Relaxed structures from a DFT study of these cases:
- an O vacancy with added H near the interface of amorphous Hf0.5Zr0.5O2 on amorphous SiO2
- an O vacancy near the interface of amorphous Hf0.5Zr0.5O2 on amorphous SiO2

They can include metastable forms and reference structures, such as a clean host or a free molecule. Learned potentials proposed many of the starting structures, and made any amorphous part.

A periodic cell (HHf20O149Si35Zr20, charge +3), relaxed in HSE06:
225
Lattice="11 0 0 0 11 0 0 0 24.4819" pbc="T T T"
Hf 8.088 7.353 0.126
O 7.069 3.641 0.191
Si 8.069 2.342 0.256
Zr 3.308 10.686 0.292
O 0.854 8.608 0.513
O 1.244 3.265 0.591
Hf 4.394 7.533 0.94
O 7.102 1.191 0.951
O 9.382 2.791 1.133
Zr 10.674 4.663 1.17
O 8.781 5.723 1.322
O 6.307 8.021 1.286
Hf 10.832 10.189 1.275
O 1.606 0.196 1.467
O 9.088 8.679 1.459
Zr 7.364 10.039 1.505
O 3.98 0.823 1.932
O 3.466 9.201 1.938
O 9.191 0.163 2.036
Zr 2.282 2.131 2.087
O 4.25 3.273 2.441
O 0.6 5.964 2.414
O 3.44 6.639 2.498
Hf 5.745 1.866 2.563
O 5.899 10.743 2.865
O 7.46 2.907 2.951
Hf 7.869 4.893 2.953
O 0.276 9.051 3.023
O 0.342 1.721 3.12
Hf 9.352 1.908 3.143
O 9.83 4.16 3.265
Hf 1.732 7.611 3.308
O 1.832 3.697 3.417
O 5.925 5.419 3.445
O 7.713 9.255 3.406
Zr 3.713 10.443 3.53
Zr 3.888 4.907 3.594
Zr 9.446 8.289 3.597
O 8.303 6.607 4
O 2.786 1.186 4.165
Zr 0.343 5.075 4.411
O 8.367 0.625 4.469
O 5.613 1.596 4.543
O 2.799 8.779 4.56
O 2.247 6.019 4.681
O 0.001 7.126 4.673
Zr 6.74 10.262 4.828
Hf 1.15 2.115 5.016
O 4.731 10.241 5.2
O 9.957 2.466 5.343
O 7.549 4.427 5.3
Zr 6.622 6.343 5.31
O 3.89 3.874 5.38
O 6.215 8.305 5.403
O 0.285 0.28 5.59
O 9.354 8.938 5.572
O 4.627 6.303 5.698
O 1.27 3.958 5.876
Hf 4.371 2 6.007
Zr 9.281 0.532 6.244
O 10.12 5.303 6.177
Hf 4.263 8.407 6.199
Zr 8.856 3.775 6.556
Hf 2.817 5.256 6.601
Zr 10.011 7.329 6.606
O 2.35 1.632 6.71
O 7.405 10.758 6.728
O 7.914 6.649 6.986
Zr 1.13 10.245 7.047
O 2.993 9.777 7.159
O 0.715 8.262 7.314
O 4.812 0.578 7.403
O 5.728 2.843 7.376
O 8.465 1.955 7.488
O 3.32 7.037 7.627
O 10.198 10.517 7.865
O 1.257 5.62 8.027
O 5.15 8.833 7.981
Zr 6.642 1.035 8.135
O 3.304 3.846 8.066
O 0.083 2.999 8.244
Zr 1.917 2.325 8.601
O 8.736 4.336 8.638
O 9.882 6.796 8.768
O 1.584 0.244 8.87
Hf 7.854 6.226 8.943
Hf 3.847 10.54 8.909
O 5.846 5.567 8.984
Hf 1.76 7.403 9.014
Hf 5.042 3.725 9.128
Zr 10.816 4.734 9.187
Hf 4.87 7.51 9.427
O 8.295 0.364 9.641
O 3.755 1.717 9.594
O 6.969 7.865 9.642
O 5.798 10.822 9.601
O 3.185 8.754 9.661
O 6.62 2.582 9.78
Zr 10.394 10.534 9.805
O 0.516 8.796 10.022
O 3.33 6.277 10.139
Hf 8.567 2.339 10.291
O 1.44 3.58 10.431
O 0.796 6.156 10.576
Zr 7.166 9.716 10.564
O 10.509 1.302 10.707
O 9.16 9.196 10.742
O 9.847 3.815 10.93
O 8.663 6.128 10.972
Zr 10.253 7.523 11.032
O 4.13 3.824 11.065
H 8.895 5.253 11.337
O 5.22 8.577 11.263
O 3.767 10.794 11.377
Hf 2.54 5.121 11.468
Hf 4.084 1.82 11.621
Hf 0.235 2.742 11.98
O 8.165 2.079 12.189
Si 4.2 9.468 12.175
O 7.275 10.645 12.242
O 2.276 1.981 12.479
O 5.637 1.669 12.778
O 10.801 7.606 12.874
Si 7.135 1.08 12.955
O 3 8.74 12.992
O 3.201 5.873 13.149
O 0.672 4.366 13.159
O 7.464 8.032 13.263
O 5.199 9.821 13.47
O 0.142 1.696 13.685
Si 1.685 1.359 13.931
Si 6.065 8.583 13.95
O 1.952 10.803 13.994
O 5.197 7.287 14.225
O 9.316 4.386 14.404
Si 4.143 6.045 14.429
Si 2.46 9.349 14.415
O 7.495 0.775 14.517
Si 0.022 7.607 14.464
Si 10.945 4.603 14.615
O 4.903 4.632 14.658
Si 8.185 7.833 14.729
O 1.223 8.509 14.949
O 2.574 2.107 15.013
O 0.196 6.137 15.036
O 9.653 8.285 15.053
O 7.765 6.385 15.225
O 7.151 9.132 15.293
Si 8.275 4.862 15.562
O 3.493 9.42 15.657
O 7.023 3.883 15.844
O 3.398 6.398 15.825
Si 7.607 10.817 15.78
O 0.425 3.723 15.862
Si 5.411 3.937 16.042
O 4.758 2.479 16.309
Si 3.222 2.004 16.496
O 9.047 10.886 16.474
O 6.495 0.102 16.867
O 9.166 4.992 16.877
O 0.161 1.388 17.008
O 3.004 0.524 17.06
Si 0.705 2.921 17.234
Si 3.315 9.96 17.191
O 4.895 4.833 17.291
Si 4.111 6.253 17.283
O 2.313 2.953 17.437
O 5.267 7.368 17.485
Si 9.89 0.632 17.668
O 2.289 9.044 18.03
O 4.62 9.861 18.089
Si 6.111 10.351 18.249
Si 8.846 5.592 18.335
O 7.522 6.46 18.263
O 3.038 6.507 18.448
O 9.034 1.783 18.452
O 6.999 9.019 18.517
O 0.016 3.457 18.601
Si 6.396 7.511 18.64
O 10.067 6.536 18.736
O 10.297 10.53 18.768
Si 2.537 7.889 19.16
Si 9.613 3.047 19.317
O 8.614 4.31 19.275
O 6.216 0.374 19.453
O 1.145 7.615 19.844
O 5.863 7.171 20.123
Si 10.631 7.212 20.073
O 3.566 8.329 20.348
Si 9.908 10.166 20.304
O 9.833 8.567 20.455
O 8.475 10.766 20.699
Si 7.055 0.503 20.808
O 9.718 2.719 20.909
O 7.204 2.078 21.054
Si 4.695 7.52 21.193
O 10.498 6.12 21.263
O 0.017 10.831 21.282
O 3.993 6.198 21.808
Si 8.4 2.792 21.856
O 6.24 10.857 22.03
O 7.91 4.272 22.268
O 5.397 8.41 22.376
Si 0.509 0.284 22.738
O 1.064 1.819 22.736
O 1.115 7.484 22.67
O 5.274 4.17 22.843
Si 10.751 6.561 22.794
O 2.674 4.046 22.923
Si 3.944 5.09 23.001
Si 6.108 9.681 23.097
O 1.806 10.237 23.106
O 8.595 1.977 23.255
O 9.52 7.431 23.313
Si 6.743 4.582 23.354
Si 1.678 8.611 23.631
Si 2.01 2.77 23.661
O 6.802 6.119 23.759
O 10.935 5.348 23.851
O 7.492 9.312 23.886
O 10.512 10.958 23.937
O 3.246 8.544 24.017
O 3.077 1.753 24.353
O 3.985 5.879 24.409
O 5.238 10.257 24.36

A periodic cell (HHf20O149Si35Zr20, charge +2, net moment 1 μB), relaxed in HSE06:
225
Lattice="11 0 0 0 11 0 0 0 24.4819" pbc="T T T"
O 7.052 3.644 0.183
Hf 8.07 7.353 0.156
Si 8.051 2.347 0.261
Zr 3.299 10.698 0.283
O 0.833 8.608 0.521
O 1.22 3.271 0.593
O 7.083 1.195 0.943
Hf 4.379 7.56 0.934
O 9.364 2.794 1.136
Zr 10.651 4.659 1.191
O 6.293 8.034 1.286
Hf 10.812 10.192 1.287
O 1.579 0.203 1.414
O 8.759 5.735 1.355
O 9.078 8.684 1.465
Zr 7.362 10.059 1.518
O 3.987 0.825 1.908
O 3.479 9.234 1.917
O 9.167 0.168 2.038
Zr 2.265 2.111 2.089
O 4.221 3.287 2.404
O 0.597 5.953 2.414
O 3.42 6.674 2.482
Hf 5.719 1.886 2.581
O 7.442 2.907 2.946
O 5.923 10.78 2.89
Hf 7.851 4.894 3.002
O 0.257 9.054 3.035
O 0.309 1.715 3.108
Hf 9.339 1.916 3.157
O 9.826 4.159 3.269
Hf 1.708 7.608 3.325
O 1.813 3.675 3.424
O 7.707 9.242 3.407
Zr 3.88 4.928 3.549
O 5.908 5.422 3.45
Zr 3.727 10.458 3.531
Zr 9.436 8.269 3.62
O 2.673 1.115 4.04
O 8.287 6.606 4.051
Zr 0.355 5.056 4.426
O 8.361 0.629 4.484
O 2.794 8.788 4.541
O 5.504 1.659 4.553
O 2.247 6.023 4.667
O 10.984 7.104 4.677
Zr 6.763 10.225 4.857
Hf 1.172 2.107 5.011
O 4.768 10.202 5.177
O 9.974 2.466 5.343
O 3.932 3.952 5.327
O 7.565 4.399 5.255
Zr 6.62 6.315 5.384
O 6.263 8.277 5.441
O 0.314 0.282 5.63
O 9.343 8.905 5.588
O 4.616 6.34 5.689
O 1.316 3.959 5.88
Hf 4.486 2.193 6.146
O 10.144 5.265 6.188
Hf 4.264 8.411 6.17
Zr 9.303 0.522 6.25
O 2.469 1.701 6.643
Zr 8.846 3.757 6.565
Hf 2.859 5.275 6.607
Zr 9.953 7.269 6.643
O 7.442 10.724 6.742
O 7.925 6.519 7.03
O 2.994 9.814 7.111
Zr 1.103 10.163 7.051
O 0.688 8.192 7.312
O 4.874 0.629 7.399
O 5.944 2.909 7.403
O 8.516 1.918 7.499
O 3.275 7.095 7.58
O 5.153 8.875 7.935
O 10.173 10.467 7.866
O 3.486 3.814 7.984
O 1.334 5.566 8.065
Zr 6.698 0.993 8.175
O 0.149 2.967 8.241
Zr 2.003 2.344 8.534
O 8.816 4.263 8.621
O 5.715 5.754 8.651
O 1.572 0.259 8.796
O 9.879 6.718 8.805
Hf 3.846 10.558 8.861
Hf 1.777 7.396 9.011
Hf 7.774 6.082 9.053
Hf 5.261 3.844 9.155
Zr 10.847 4.699 9.184
Hf 4.894 7.565 9.38
O 3.724 1.649 9.575
O 3.184 8.786 9.633
O 5.803 10.747 9.596
O 8.304 0.355 9.667
O 6.973 7.825 9.689
O 6.578 2.415 9.844
Zr 10.382 10.547 9.802
O 0.516 8.799 9.977
O 3.379 6.309 10.118
Hf 8.562 2.376 10.33
O 1.506 3.579 10.418
O 0.844 6.156 10.582
Zr 7.178 9.687 10.594
O 10.492 1.31 10.721
O 9.177 9.193 10.758
O 9.9 3.82 10.936
O 4.208 3.843 10.993
O 8.657 6.146 11.041
Zr 10.262 7.503 10.984
O 5.226 8.577 11.29
Hf 2.599 5.125 11.413
O 3.779 10.805 11.407
H 8.83 5.293 11.468
Hf 4.15 1.825 11.559
Hf 0.3 2.739 11.948
O 8.179 2.096 12.228
Si 4.206 9.475 12.184
O 7.282 10.646 12.263
O 2.366 2.026 12.472
O 5.65 1.674 12.793
O 10.804 7.592 12.841
Si 7.146 1.085 12.967
O 3.01 8.721 12.993
O 3.22 5.84 13.132
O 0.659 4.338 13.176
O 7.453 8.024 13.254
O 5.191 9.819 13.498
O 0.216 1.654 13.639
Si 1.765 1.382 13.903
Si 6.056 8.57 13.942
O 2.09 10.838 14.005
O 5.197 7.271 14.232
O 9.309 4.395 14.42
Si 4.143 6.026 14.419
Si 0.025 7.611 14.425
Si 2.482 9.347 14.412
O 7.501 0.776 14.533
Si 10.941 4.607 14.616
O 4.91 4.62 14.672
Si 8.183 7.829 14.714
O 1.196 8.557 14.909
O 2.579 2.165 15.022
O 0.209 6.147 15.02
O 9.652 8.277 15.024
O 7.754 6.389 15.227
O 7.154 9.121 15.289
Si 8.27 4.871 15.573
O 3.487 9.364 15.682
O 3.385 6.382 15.81
Si 7.596 10.8 15.78
O 0.412 3.736 15.879
O 7.023 3.891 15.879
Si 5.408 3.937 16.063
O 4.757 2.481 16.348
Si 3.215 2.01 16.5
O 9.027 10.869 16.494
O 6.469 0.078 16.857
O 9.166 5.015 16.885
O 2.989 0.513 17.02
O 0.139 1.39 17.009
Si 0.691 2.919 17.239
Si 3.298 9.952 17.193
O 4.882 4.843 17.301
Si 4.091 6.258 17.272
O 2.298 2.935 17.459
O 5.243 7.378 17.48
Si 9.874 0.629 17.673
O 2.263 9.056 18.045
O 4.591 9.876 18.114
Si 6.09 10.351 18.25
Si 8.826 5.601 18.342
O 7.496 6.46 18.262
O 3.015 6.517 18.434
O 9.016 1.782 18.456
O 6.971 9.018 18.529
O 10.999 3.454 18.607
Si 6.369 7.508 18.64
O 10.037 6.55 18.757
O 10.293 10.533 18.774
Si 2.517 7.891 19.164
Si 9.594 3.048 19.319
O 8.593 4.311 19.27
O 6.215 0.391 19.439
O 1.13 7.601 19.851
O 5.834 7.157 20.119
Si 10.613 7.216 20.093
O 3.549 8.328 20.348
Si 9.9 10.175 20.311
O 9.828 8.578 20.47
O 8.463 10.773 20.691
Si 7.042 0.505 20.803
O 9.695 2.726 20.91
O 7.185 2.079 21.059
Si 4.675 7.516 21.198
O 10.472 6.123 21.278
O 0 10.852 21.286
O 3.965 6.199 21.807
Si 8.379 2.799 21.861
O 6.226 10.839 22.009
O 7.882 4.279 22.259
O 5.389 8.402 22.372
O 1.032 1.826 22.749
O 1.082 7.492 22.677
Si 0.482 0.288 22.753
O 5.253 4.181 22.844
Si 10.72 6.565 22.814
O 2.648 4.055 22.925
Si 3.92 5.096 23.009
Si 6.103 9.675 23.094
O 1.778 10.239 23.102
O 8.582 1.987 23.256
O 9.487 7.436 23.321
Si 6.723 4.591 23.357
Si 1.651 8.619 23.638
Si 1.985 2.778 23.669
O 6.787 6.125 23.763
O 10.903 5.35 23.863
O 7.482 9.316 23.887
O 10.476 10.945 23.937
O 3.223 8.55 24.003
O 3.064 1.764 24.337
O 5.222 10.256 24.338
O 3.967 5.891 24.41

A periodic cell (HHf20O149Si35Zr20, charge +2, net moment 1 μB), relaxed in HSE06:
225
Lattice="11 0 0 0 11 0 0 0 24.4819" pbc="T T T"
O 7.048 3.647 0.166
Hf 8.072 7.348 0.157
Si 8.045 2.351 0.255
Zr 3.297 10.709 0.277
O 0.824 8.619 0.504
O 1.222 3.269 0.592
Hf 4.378 7.572 0.932
O 7.08 1.205 0.952
O 9.361 2.799 1.125
Zr 10.656 4.662 1.195
O 6.297 8.022 1.287
Hf 10.816 10.204 1.279
O 1.587 0.21 1.399
O 8.76 5.745 1.375
O 9.08 8.689 1.462
Zr 7.357 10.06 1.515
O 3.988 0.836 1.903
O 3.458 9.232 1.919
O 9.166 0.169 2.027
Zr 2.266 2.116 2.091
O 4.235 3.299 2.425
O 0.617 5.95 2.411
O 3.437 6.675 2.485
Hf 5.726 1.893 2.589
O 5.908 10.777 2.884
O 7.445 2.93 2.951
Hf 7.867 4.912 3.036
O 0.271 9.06 3.02
O 0.315 1.697 3.097
Hf 9.346 1.92 3.143
O 9.839 4.162 3.271
Hf 1.72 7.614 3.319
O 1.801 3.664 3.433
O 7.706 9.253 3.405
O 5.929 5.443 3.479
Zr 3.723 10.46 3.528
Zr 3.918 4.946 3.571
Zr 9.442 8.289 3.599
O 2.676 1.114 4.032
O 8.309 6.628 4.088
Zr 0.379 5.054 4.426
O 8.352 0.639 4.462
O 2.799 8.786 4.544
O 5.53 1.65 4.564
O 2.264 6.027 4.673
O 10.993 7.111 4.658
Zr 6.745 10.245 4.848
Hf 1.182 2.101 5.014
O 4.749 10.218 5.188
O 10.007 2.449 5.312
O 3.944 3.945 5.338
O 7.591 4.427 5.287
Zr 6.645 6.34 5.428
O 6.25 8.29 5.415
O 9.394 8.959 5.559
O 0.343 0.272 5.655
O 4.636 6.336 5.702
O 1.334 3.958 5.887
Zr 9.308 0.48 6.215
Hf 4.514 2.189 6.159
O 10.163 5.277 6.186
Hf 4.26 8.415 6.17
O 2.492 1.706 6.649
Zr 8.892 3.727 6.551
Hf 2.874 5.272 6.613
Zr 9.971 7.29 6.595
O 7.445 10.698 6.725
O 7.971 6.637 7.058
Zr 1.086 10.158 7.1
O 2.986 9.805 7.158
O 0.691 8.172 7.311
O 4.894 0.628 7.417
O 8.516 1.895 7.427
O 5.958 2.921 7.409
O 3.291 7.094 7.576
O 5.183 8.844 7.924
O 10.139 10.459 7.877
O 3.513 3.816 8.013
O 1.369 5.567 8.076
Zr 6.736 0.99 8.179
O 0.154 2.973 8.204
Zr 2.001 2.338 8.526
O 8.813 4.267 8.573
O 5.806 5.723 8.652
O 1.507 0.287 8.823
O 9.916 6.691 8.848
Hf 3.881 10.556 8.883
Hf 1.808 7.41 9.012
Hf 7.888 6.128 9.082
Hf 5.258 3.859 9.16
Zr 10.88 4.686 9.177
Hf 4.946 7.551 9.378
O 3.693 1.626 9.574
O 5.829 10.699 9.576
O 8.288 0.429 9.694
O 7.025 7.817 9.738
O 3.228 8.769 9.655
O 6.487 2.353 9.829
Zr 10.359 10.644 9.809
O 0.511 8.837 9.926
O 3.441 6.287 10.1
Hf 8.454 2.567 10.434
O 1.504 3.601 10.397
O 7.239 4.631 10.554
O 0.898 6.198 10.584
Zr 7.215 9.721 10.623
O 10.406 1.418 10.732
O 9.212 9.264 10.793
O 9.923 3.945 10.929
Zr 10.277 7.536 10.928
O 4.198 3.832 10.994
O 5.262 8.563 11.293
Hf 2.609 5.146 11.401
O 3.807 10.796 11.372
H 7.057 4.887 11.462
Hf 4.133 1.825 11.553
Hf 0.286 2.797 11.938
Si 4.218 9.462 12.155
O 8.106 2.187 12.308
O 7.271 10.699 12.28
O 2.341 2.026 12.441
O 5.599 1.684 12.834
O 10.608 7.446 12.85
O 3.004 8.715 12.936
Si 7.102 1.12 13.012
O 3.228 5.847 13.126
O 0.675 4.352 13.202
O 7.442 8.02 13.25
O 5.177 9.818 13.487
O 0.19 1.67 13.61
Si 1.734 1.378 13.869
Si 6.044 8.574 13.94
O 2.056 10.83 13.944
O 5.188 7.275 14.236
Si 2.443 9.336 14.343
O 9.308 4.38 14.43
Si 4.139 6.026 14.422
Si 10.96 7.562 14.405
O 7.466 0.788 14.567
Si 10.938 4.6 14.634
O 4.918 4.623 14.662
Si 8.166 7.817 14.716
O 1.145 8.538 14.778
O 2.56 2.14 14.995
O 0.202 6.134 15.066
O 9.629 8.262 15.065
O 7.735 6.37 15.215
O 7.135 9.12 15.285
Si 8.265 4.858 15.575
O 3.422 9.336 15.633
O 3.379 6.365 15.814
Si 7.59 10.794 15.796
O 0.403 3.712 15.887
O 7.018 3.876 15.878
Si 5.402 3.92 16.05
O 4.75 2.46 16.306
Si 3.208 1.987 16.468
O 9.034 10.852 16.482
O 6.489 0.081 16.895
O 9.159 5.01 16.886
O 2.989 0.489 16.988
O 0.146 1.362 17.011
Si 3.274 9.923 17.148
Si 0.695 2.892 17.24
O 4.862 4.807 17.297
Si 4.085 6.23 17.275
O 2.304 2.908 17.443
O 5.25 7.335 17.479
Si 9.874 0.608 17.669
O 2.248 9.038 18.023
O 4.586 9.825 18.04
Si 8.833 5.586 18.349
O 7.501 6.441 18.282
Si 6.067 10.321 18.256
O 9.016 1.764 18.447
O 3.011 6.504 18.436
O 6.958 8.995 18.535
O 0.009 3.424 18.612
Si 6.365 7.483 18.647
O 10.046 6.534 18.761
O 10.282 10.512 18.773
Si 2.513 7.886 19.153
Si 9.598 3.024 19.317
O 8.605 4.292 19.27
O 6.139 0.334 19.474
O 1.13 7.602 19.852
O 5.825 7.139 20.125
Si 10.616 7.207 20.096
O 3.552 8.335 20.329
Si 9.881 10.163 20.31
O 9.824 8.565 20.476
O 8.431 10.745 20.67
Si 7.016 0.487 20.805
O 9.691 2.699 20.908
O 7.179 2.063 21.03
Si 4.666 7.522 21.194
O 10.477 6.116 21.283
O 10.972 10.857 21.284
Si 8.366 2.781 21.848
O 3.945 6.213 21.809
O 6.225 10.86 22.049
O 7.872 4.264 22.236
O 5.384 8.413 22.363
Si 0.476 0.297 22.743
O 1.032 1.833 22.74
O 1.087 7.492 22.672
O 5.246 4.195 22.831
Si 10.725 6.567 22.816
O 2.643 4.066 22.928
Si 3.914 5.107 23.007
Si 6.102 9.671 23.107
O 1.773 10.248 23.086
O 8.561 1.975 23.248
Si 6.722 4.591 23.339
O 9.493 7.438 23.325
Si 1.649 8.629 23.626
Si 1.985 2.782 23.664
O 6.804 6.126 23.741
O 10.905 5.354 23.87
O 7.486 9.309 23.888
O 10.475 10.962 23.934
O 3.219 8.564 23.998
O 3.071 1.768 24.321
O 3.972 5.903 24.408
O 5.23 10.232 24.368

A periodic cell (HHf20O149Si35Zr20, net moment 1 μB), relaxed in HSE06:
225
Lattice="11 0 0 0 11 0 0 0 24.4819" pbc="T T T"
O 7.054 3.654 0.109
Si 8.034 2.346 0.206
Hf 8.043 7.346 0.163
Zr 3.278 10.713 0.287
O 0.776 8.619 0.471
O 1.2 3.27 0.575
O 7.078 1.207 0.926
Hf 4.336 7.569 0.959
O 9.344 2.785 1.09
Zr 10.625 4.668 1.162
O 1.556 0.214 1.348
O 6.257 7.997 1.281
Hf 10.796 10.203 1.268
O 8.729 5.743 1.355
O 9.052 8.682 1.468
Zr 7.344 10.078 1.546
O 3.972 0.831 1.904
O 3.435 9.239 1.927
O 9.149 0.157 2.022
Zr 2.249 2.112 2.096
O 4.213 3.288 2.443
O 0.607 5.929 2.367
O 3.405 6.68 2.509
Hf 5.695 1.902 2.678
O 7.425 2.924 2.941
O 5.882 10.8 2.931
Hf 7.84 4.912 3.036
O 0.252 9.072 3
O 0.303 1.701 3.064
Hf 9.336 1.922 3.133
O 9.816 4.161 3.225
Hf 1.683 7.616 3.349
O 1.813 3.659 3.428
O 7.659 9.247 3.409
O 5.894 5.422 3.459
Zr 3.872 4.936 3.607
Zr 9.412 8.289 3.596
Zr 3.711 10.455 3.557
O 2.61 1.064 3.982
O 8.257 6.638 4.055
O 8.314 0.628 4.434
Zr 0.359 5.041 4.405
O 5.455 1.701 4.648
O 10.966 7.114 4.599
O 2.775 8.788 4.562
O 2.221 6.011 4.677
Zr 6.717 10.229 4.899
Hf 1.183 2.075 5.033
O 10.032 2.443 5.24
O 4.719 10.229 5.237
O 7.571 4.426 5.259
O 3.952 3.935 5.363
Zr 6.581 6.328 5.405
O 6.195 8.285 5.428
O 9.346 8.966 5.529
O 0.353 0.254 5.671
O 4.566 6.351 5.654
O 1.31 3.942 5.866
O 10.134 5.305 6.103
Zr 9.306 0.429 6.176
Hf 4.213 8.418 6.22
Hf 4.537 2.241 6.347
Zr 8.905 3.711 6.509
O 2.521 1.7 6.647
Hf 2.836 5.234 6.64
Zr 9.919 7.282 6.613
O 7.41 10.687 6.761
O 7.894 6.638 6.993
O 8.463 1.883 7.249
O 2.979 9.846 7.244
Zr 1.038 10.131 7.157
O 0.677 8.131 7.26
O 4.987 0.631 7.544
O 6.039 2.922 7.61
O 3.232 7.068 7.573
O 10.014 10.398 7.825
O 3.52 3.751 7.984
O 1.301 5.529 8.043
O 5.162 8.776 7.983
O 0.118 2.968 8.156
Zr 6.86 0.989 8.287
O 8.862 4.323 8.454
O 5.681 5.769 8.499
Zr 1.932 2.275 8.564
O 1.207 0.34 8.76
O 9.81 6.767 8.755
Hf 7.774 6.051 8.987
Hf 1.739 7.367 9.008
Hf 4.04 10.453 8.958
Zr 10.825 4.644 9.195
Hf 5.233 3.915 9.273
Hf 4.857 7.447 9.429
O 3.509 1.423 9.581
O 3.155 8.729 9.641
O 6.08 10.498 9.632
O 8.49 1.045 9.733
O 0.413 8.842 9.829
Zr 10.273 10.71 9.809
O 6.942 7.618 9.93
O 6.052 2.184 10.142
O 3.335 6.225 10.127
O 7.02 4.535 10.235
O 1.452 3.569 10.373
O 0.792 6.14 10.512
Hf 8.052 2.824 10.683
O 9.03 9.274 10.731
Zr 10.213 7.568 10.839
O 9.873 3.683 10.915
O 4.06 3.812 11.015
Zr 7.025 9.439 11.02
O 10.965 0.939 11.118
O 5.08 8.424 11.354
O 3.925 10.722 11.382
Hf 4.234 1.788 11.495
Hf 2.517 5.109 11.534
Hf 0.314 2.663 11.925
H 8.763 6.56 12.184
Si 4.143 9.397 12.267
O 7.281 10.879 12.307
O 2.426 2.014 12.449
O 7.945 2.386 12.56
O 0.136 7.599 12.586
O 5.475 1.672 13.007
O 2.855 8.754 13.008
O 0.944 4.392 13.078
O 3.416 5.89 13.144
O 7.194 8.198 13.083
Si 7.01 1.207 13.175
Si 8.299 7.08 13.517
O 5.13 9.759 13.537
O 0.322 1.928 13.805
Si 1.853 1.491 13.913
O 2.01 10.92 14.039
Si 10.992 7.557 14.173
Si 6.088 8.685 14.246
O 7.642 5.854 14.309
O 9.594 4.188 14.386
O 9.399 7.799 14.437
Si 2.251 9.392 14.385
Si 0.194 4.577 14.543
Si 4.268 6.036 14.492
O 5.297 7.318 14.52
O 7.41 0.919 14.712
O 5.034 4.617 14.728
O 0.382 6.155 14.837
O 0.873 8.714 14.839
O 2.761 2.204 15.016
Si 8.354 4.75 15.28
O 6.999 9.385 15.389
O 3.267 9.28 15.633
O 7.178 3.79 15.865
O 0.658 3.868 15.917
O 3.441 6.279 15.882
Si 7.642 10.836 15.861
Si 5.56 3.895 16.084
O 9.196 10.879 16.346
O 4.905 2.44 16.393
Si 3.353 1.995 16.498
O 9.071 5.454 16.535
O 0.27 1.432 16.944
O 3.045 0.5 16.992
Si 3.32 9.928 17.11
O 6.857 0.256 17.198
Si 0.855 2.941 17.22
O 5.036 4.799 17.341
Si 4.172 6.18 17.33
Si 9.982 0.645 17.55
O 2.455 2.912 17.488
O 5.284 7.324 17.592
O 4.77 9.841 17.727
Si 8.903 5.71 18.11
O 2.38 9.07 18.1
O 9.123 1.795 18.335
Si 6.139 10.359 18.308
O 7.598 6.551 18.365
O 3.066 6.461 18.476
O 0.123 3.459 18.574
O 10.175 6.536 18.632
Si 6.405 7.502 18.741
O 6.956 9.02 18.703
O 10.366 10.572 18.702
O 8.683 4.321 18.888
Si 9.657 3.082 19.173
Si 2.587 7.863 19.17
O 5.936 0.248 19.62
O 1.188 7.6 19.855
Si 10.65 7.224 20.003
O 5.876 7.078 20.21
Si 9.885 10.2 20.207
O 3.628 8.335 20.334
O 9.851 8.594 20.337
O 8.411 10.771 20.518
Si 6.995 0.484 20.802
O 9.641 2.839 20.785
O 7.175 2.069 20.951
O 10.44 6.164 21.213
Si 4.706 7.518 21.236
O 10.917 10.881 21.259
Si 8.342 2.829 21.762
O 3.932 6.243 21.857
O 7.805 4.297 22.148
O 6.343 10.911 22.146
O 5.402 8.457 22.377
Si 0.441 0.292 22.723
O 1.007 1.829 22.724
O 1.047 7.494 22.651
O 5.212 4.196 22.828
Si 10.673 6.579 22.766
O 2.616 4.067 22.92
Si 3.885 5.109 23.029
Si 6.118 9.696 23.15
O 1.739 10.24 23.051
O 8.562 2.034 23.173
Si 6.699 4.603 23.302
O 9.438 7.441 23.287
Si 1.618 8.629 23.607
Si 1.961 2.775 23.657
O 6.779 6.136 23.709
O 10.846 5.352 23.81
O 7.486 9.317 23.939
O 10.439 10.961 23.912
O 3.186 8.56 23.998
O 3.058 1.765 24.297
O 3.938 5.887 24.437
O 5.213 10.239 24.387
